Calculated properties

| Crystal | Space group | Case | Theory | Theoretical bandgap [eV] |
|---|---|---|---|---|
| InAl2N3 | Cc | (010) surface, 9.7 Å film | SG4 | 1.4 |
| CoI3 | R-3 | sheet, 3 layers | r2SCAN | 1.0 |
| SrAlSiH | - | (11-20) film, about 8 Å thick, with Br for the outermost H | HISS | 1.2 |
| HfMnRhGe | F-43m | - | HSE06 | 0.9 |